Q: What does r²SCAN with HSE06's shift give for amorphous SiO$_2$-ZnO-Al$_2$O$_3$ (molar ratio 51.4:39.3:9.3) (remark: a learned potential made the glass)?
A: The theoretical Tauc bandgap E$_g$ is 4.614 eV and the RI at 633 nm is 1.615.

Q: What does r²SCAN with HSE06's shift give for amorphous Si62Ge24B14 oxide (remark: a learned potential made the glass)?
A: The theoretical Tauc bandgap E$_g$ is 6.383 eV and the RI at 633 nm is 1.505.

Task: estimate the r²SCAN with HSE06's shift result for amorphous SiO$_2$-Al$_2$O$_3$-P$_2$O$_5$ (molar ratio 90.1:5.5:4.4) (remark: a learned potential made the glass).
Answer: theoretical Tauc bandgap E$_g$ 7.382 eV and RI at 633 nm 1.481

Q: What does r²SCAN with HSE06's shift give for amorphous Zr81Ba19 oxide (remark: a learned potential made the glass)?
A: The theoretical Tauc bandgap E$_g$ is 5.171 eV and the RI at 633 nm is 2.104.

Task: estimate the r²SCAN with HSE06's shift result for amorphous Te$_{37}$Sb$_{35}$Se$_{28}$ (remark: a learned potential made the glass; this method failed a lab check: Tauc gap, between like materials).
Answer: theoretical Tauc bandgap E$_g$ 0.841 eV

Task: estimate the r²SCAN with HSE06's shift result for amorphous Si$_{0.64}$B$_{0.36}$O$_{0.63}$N$_{0.8}$ (remark: a learned potential made the glass).
Answer: theoretical Tauc bandgap E$_g$ 4.959 eV and RI at 633 nm 1.716

Task: estimate the r²SCAN with HSE06's shift result for amorphous Al70Si30 oxynitride with 39% N (remark: a learned potential made the glass).
Answer: theoretical Tauc bandgap E$_g$ 4.771 eV and RI at 633 nm 1.810

Task: estimate the r²SCAN with HSE06's shift result for amorphous Si$_{0.51}$Mg$_{0.2}$B$_{0.19}$Al$_{0.1}$O$_{0.69}$N$_{0.64}$ (remark: a learned potential made the glass).
Answer: theoretical Tauc bandgap E$_g$ 4.996 eV and RI at 633 nm 1.794

Task: estimate the r²SCAN with HSE06's shift result for amorphous Ge46S54 (remark: a learned potential made the glass; this method failed a lab check: Tauc gap, between like materials).
Answer: theoretical Tauc bandgap E$_g$ 1.208 eV

Task: estimate the r²SCAN with HSE06's shift result for amorphous ZrO$_2$-Al$_2$O$_3$ (molar ratio 70.1:29.9) (remark: a learned potential made the glass).
Answer: theoretical Tauc bandgap E$_g$ 5.335 eV and RI at 633 nm 1.987

Q: What does r²SCAN with HSE06's shift give for amorphous Al$_2$O$_3$-SiO$_2$ (molar ratio 69.5:30.5) (remark: a learned potential made the glass)?
A: The theoretical Tauc bandgap E$_g$ is 5.824 eV and the RI at 633 nm is 1.641.

Q: What does r²SCAN with HSE06's shift give for amorphous As$_{29}$Ge$_{28}$Te$_{23}$Se$_{20}$ (remark: a learned potential made the glass; this method failed a lab check: Tauc gap, between like materials)?
A: The theoretical Tauc bandgap E$_g$ is 0.791 eV.